Simulation summary

diffusion of the pair of substitutional P and a vacancy on Al sites along the coincidence interface of Al3Sc(111) with Ti-terminated TiN(111), 1:4 surface unit cells, twist angle 0°, in-plane strain in TiN of -3.4% and -3.4% by r2SCAN (remark: this method missed its lab check; an idealized interface) => E_seg relative to the same defect in bulk Al₃Sc (negative = bound) -0.60 eV
diffusion of the interstitial C along the Σ3 (112)[1-10] symmetric tilt grain boundary in L12 Al3Sc by r2SCAN (remark: not checked against measurements) => E_seg relative to the same defect in bulk Al₃Sc (negative = bound) -0.79 eV